| crystal | case | theory | remark | result |
|---|---|---|---|---|
| Ga2O3 with an amorphous structure | Ga atom (bonded to 5 O and 1 H; to 5 O without the defect; 2.08 Å from the defect) at an O vacancy holding two H (charge 0; as two H on metals; the missing O was bonded to 3 Ga; nearest metals Ga at 1.7 Å, Ga at 1.9 Å, Ga at 2.1 Å, Ga at 2.9 Å and Ga at 3.2 Å) | r2SCAN meta-GGA | such values missed their lab check; a learned potential made the glass | quadrupole interaction constant C_Q of the ⁷¹Ga nucleus -10.0 MHz; asymmetry parameter of the nuclear quadrupole interaction 0.42 |
| InGaZnO4 with an amorphous structure | Ga atom (bonded to 4 O; 3.92 Å from the defect) at an O vacancy holding one H (charge -1; as H on metal; the missing O was bonded to 2 In and 2 Zn; nearest metals In at 2.0 Å, Zn at 2.0 Å, In at 2.5 Å, Zn at 2.8 Å and Ga at 3.6 Å) | LAK on r²SCAN geometries | such values missed their lab check; a learned potential made the glass; it may ionize in a larger cell; metals trap two of the electrons, and in HSE06 such forms are almost never as stable as charge +1 | quadrupole interaction constant C_Q of the ⁷¹Ga nucleus 10.1 MHz |
| a-InGaZnO (In:Ga:Zn = 1:3:2) | Ga atom (bonded to 4 O; 3.49 Å from the defect) at interstitial H (charge -1; as a hydroxyl; nearest metals Zn at 2.3 Å, Ga at 2.4 Å, Ga at 2.4 Å, In at 2.8 Å and In at 3.2 Å) | LAK on r²SCAN geometries | such values missed their lab check; a learned potential made the glass; metals trap two of the electrons, and in HSE06 such forms are almost never as stable as charge +1; includes a lasting rearrangement of the glass | quadrupole interaction constant C_Q of the ⁷¹Ga nucleus -16.0 MHz |